vdW-DF2 run on Ga3AlSeTe2S3 [Cm] (remark: doubtful: it includes the strain energy of another functional's geometry) finished: E_mix (ref. Ga3AlSeTe5 and Ga3AlSeS5, both Cm) = 46.25 meV/atom
BEEF-vdW run on Ga3AlSeTeS4 [Cm] (remark: doubtful: it includes the strain energy of another functional's geometry) finished: E_mix (ref. Ga3AlSeTe5 and Ga3AlSeS5, both Cm) = 38.59 meV/atom